Computed values

According to HSE06 ΔSCF on r2SCAN+rVV10 geometries, an Al atom (bonded to 3 Cl, and to F of the surface) of intact adsorbed AlCl3 on amorphous Al2O3 with 7.2 F per nm² (coverage 0.90 per nm²) (remark: not checked against measurements; one small patch, and a learned potential made the glass; the surface is metastable, as it has a lower form; a bond of the surface opens) has a XPS chemical shift of Al 2p3/2 vs. Al bonded to 3 Cl in AlCl₃(g) of -0.92 eV.